Within r²SCAN+rVV10, TiWO4 (space group Cmmm) is found to have a shear modulus of elasticity of 120 GPa and a Young's modulus of 312 GPa.

Within DFT (r2SCAN), FrH (space group Fm-3m) is found to have a shear modulus of elasticity of 7 GPa and a Young's modulus of 16 GPa.

Within DFT (r2SCAN), Sc3ZnAl7Ge (space group I4/mmm) is found to have a shear modulus of elasticity of 68 GPa and a Young's modulus of 163 GPa.

Within DFT (r2SCAN), LiTiOF (space group Pc) is found to have a shear modulus of elasticity of 44 GPa and a Young's modulus of 114 GPa.